Computed values

Calculations on a Zn atom (neighbours O at 1.99, 2.00, 2.09, 2.11 and 2.11 Å; nearest metal Zn at 3.01 Å; 6.3 Å from the defect) at an O vacancy (charge +1; the missing O was bonded to 3 In and 1 Ga; nearest metals Ga at 2.2 Å, In at 2.3 Å, In at 2.4 Å, In at 2.8 Å and In at 3.0 Å) in low-density a-InGaZnO₄ (ρ = 5.53 g/cm³) with r²SCAN (remark: not checked against measurements; a learned potential made the glass; the isotropic part lacks core polarization; this form is never the stable one in HSE06) yield a Fermi contact term a_iso for ⁶⁷Zn of 7.6 MHz, a principal ⁶⁷Zn hyperfine coupling constant of smallest magnitude of 4.8 MHz, a ⁶⁷Zn hyperfine coupling A_yy (intermediate-magnitude principal value) of 7.4 MHz and a largest-magnitude principal value of the ⁶⁷Zn hyperfine tensor of 10.6 MHz.
Calculations on a Zn atom (neighbours O at 1.78, 1.81 and 2.46 Å; nearest metal Zn at 2.83 Å; 2.32 Å from the defect) at an O vacancy (charge +1; the missing O was bonded to 1 Ga and 2 Zn; nearest metals Ga at 1.7 Å, Zn at 1.9 Å, Zn at 2.3 Å, Zn at 3.3 Å and Zn at 3.6 Å) in amorphous GaZnO_x (Ga/Zn = 1/5) with r²SCAN (remark: not checked against measurements; a learned potential made the glass; the structure isn't a minimum in HSE06; the isotropic part lacks core polarization; this form is never the stable one in HSE06) yield a Fermi contact term a_iso for ⁶⁷Zn of -17.6 MHz, a principal ⁶⁷Zn hyperfine coupling constant of smallest magnitude of -15.7 MHz, a ⁶⁷Zn hyperfine coupling A_yy (intermediate-magnitude principal value) of -16.5 MHz and a largest-magnitude principal value of the ⁶⁷Zn hyperfine tensor of -20.5 MHz.
With LAK on r2SCAN geometries, we obtain for a Zn atom (neighbours O at 1.90, 1.94 and 2.04 Å; nearest metal Ga at 2.87 Å; 1.99 Å from the defect) at an O vacancy (charge +1; the missing O was bonded to 1 In, 1 Ga and 2 Zn; nearest metals Ga at 1.8 Å, Zn at 2.0 Å, In at 2.5 Å, Zn at 2.6 Å and Ga at 3.2 Å) in amorphous In-Ga-Zn oxide (In:Ga:Zn = 1:1:4) (remark: not checked against measurements; a learned potential made the glass; the isotropic part lacks core polarization; this form is never the stable one in HSE06) a Fermi contact term a_iso for ⁶⁷Zn of 54.8 MHz, a principal ⁶⁷Zn hyperfine coupling constant of smallest magnitude of 45.2 MHz, a ⁶⁷Zn hyperfine coupling A_yy (intermediate-magnitude principal value) of 49.2 MHz and a largest-magnitude principal value of the ⁶⁷Zn hyperfine tensor of 69.9 MHz.
With r²SCAN, we obtain for a Zn atom (neighbours O at 1.88, 1.95, 2.00 and 2.02 Å; nearest metal Ga at 2.56 Å; 3.62 Å from the defect) at an O vacancy holding one H (charge 0; as H on metal; the missing O was bonded to 1 Ga and 2 Zn; nearest metals Zn at 1.4 Å, Zn at 2.0 Å, Ga at 2.6 Å, Ga at 3.2 Å and Zn at 3.5 Å) in amorphous GaZnO_x (Ga/Zn = 1/2) (remark: not checked against measurements; a learned potential made the glass; the isotropic part lacks core polarization; this form is never the stable one in HSE06) a Fermi contact term a_iso for ⁶⁷Zn of -7.0 MHz, a principal ⁶⁷Zn hyperfine coupling constant of smallest magnitude of -6.8 MHz, a ⁶⁷Zn hyperfine coupling A_yy (intermediate-magnitude principal value) of -6.9 MHz and a largest-magnitude principal value of the ⁶⁷Zn hyperfine tensor of -7.4 MHz.